{"formula": "BP", "sg": "F-43m", "case": "in shear on (111) along [1-10], other stresses relaxed", "xc": "r2SCAN meta-GGA", "distance between the B-P neighbours that the load stretches most (at 38.5% shear strain) [Å]": 2.256}